DFT results

bare Cu(111), surface Cu atom (bonded to 9 Cu, and to Ta of the adsorbate; 0.1 Å below the adsorbate-free surface's top heavy atom) beside intact adsorbed TaCl5, coverage 1.14 per nm² by r2SCAN+rVV10 → shortest bond length Cu-Cu 2.41 Å, longest bond length Cu-Cu 2.56 Å, bond length Cu-Ta (to the adsorbate) 2.55 Å